Computed values

| crystal | space group | case | functional | lattice constant a [Å] | lattice constant c [Å] | density [g/cm³] | mean distance to the nearest neighbour [Å] | shortest distance from Ge to its first shell of neighbours [Å] | longest distance from Ge to its first shell of neighbours [Å] |
|---|---|---|---|---|---|---|---|---|---|
| tetragonal C$_3$GeSi$_4$ | I-42m | +1.6% uniaxial strain along [001] | DFT-r2SCAN | 4.647 | 9.374 | 3.626 | 1.974 | 2.242 | 2.242 |